First-principles data

We ran DFT (PBE) on FeBe₃ in Pm-3m, cubic (spin-unpolarized) and found that its theoretical band gap is 0.00 eV.
We ran hybrid DFT (HSE06) on TlBF₄ in I4₁/amd, tetragonal and found that its theoretical band gap is 7.05 eV.
When BeAlB in F-43m is calculated with hybrid DFT (HSE06), the theoretical band gap is 0.24 eV.
When ThTeO₄ in P2₁/c, monoclinic is calculated with r²SCAN+D4, the theoretical band gap is 4.02 eV.
When NaLiPtSn in F-43m is calculated with DFT (r2SCAN), the theoretical band gap is 0.00 eV.
When As₄XeKrO₆ in P1, triclinic is calculated with hybrid DFT (HSE06), the theoretical band gap is 5.57 eV.
When Cs₂InAlO₄ in I-4, tetragonal is calculated with an optimally tuned hybrid with spin-orbit coupling, the theoretical band gap is 5.66 eV.
We ran hybrid DFT (HSE06) on Cs₂Mg₂(SO₄)₃ in P3, trigonal and found that its theoretical band gap is 6.03 eV.